Simulation summary

Q: What does r2SCAN + T-matrix and Boltzmann transport give for nitrogen at the carbon position in 3C-silicon carbide (F-43m, #216) (+1 charge state, 1 × 10²⁰ defects per cm³, excluding phonon scattering by free carriers) (remark: this method missed its lab check on dopants that give free carriers; the defect's scattering is probably a little low; the change in the bonds probably reaches beyond the atoms calculated)?
A: The lattice thermal conductivity κ_L at 300 K including only the force-constant perturbation of the defect is 484 W/mK.